First-principles data

CdZn2S3 [Imm2], (100) surface, 7.7 Å film by DFT-r2SCAN => ionization potential 6.29 eV
(110) Ag3 Rb1 Se2 surface [C2/m], 8.3 Å thick film by r2SCAN+SOC => ionization potential 4.34 eV
(100) Cs4 O4 Ru1 surface [I4/m], 8.5 Å thick film by DFT-PBEsol (remark: not the ground state) => ionization potential 1.53 eV
(112̄0) In4 N1 P3 surface [P3m1], 10.0 Å thick film by DFT-r2SCAN => ionization potential 5.37 eV